formula & space group & method & result \\
\hline
Ba2H3At & P-3m1 & DFT (r2SCAN) & calculated lowest direct bandgap 3.15 eV; calculated band-gap energy (incl. SOC) 2.74 eV; calculated spin-orbit-corrected direct band-gap energy 3.11 eV \\
NaSb$_{3}$O$_{4}$Br$_{2}$ & Amm2 & hybrid DFT (HSE06) & calculated lowest direct bandgap 3.46 eV; calculated band-gap energy (incl. SOC) 2.38 eV; calculated spin-orbit-corrected direct band-gap energy 3.42 eV \\
NaP$_{2}$ & C2/m & DFT (r2SCAN) & calculated lowest direct bandgap 1.56 eV \\
La3MoO6 & R-3 & hybrid DFT (HSE06) & calculated lowest direct bandgap 2.86 eV \\